DFT results

Q: What does r2SCAN give for an O atom (bonded to 1 Ga and 3 Zn at 1.85 to 2.43 Å) in underdense amorphous InGaZnO$_4$ of density 5.24 g/cm³ (defect-free, quenched sample 3) (remark: such values missed their lab check; a learned potential made the glass)?
A: The nuclear quadrupole coupling constant C_Q of ¹⁷O is 4.13 MHz and the EFG asymmetry parameter η is 0.30.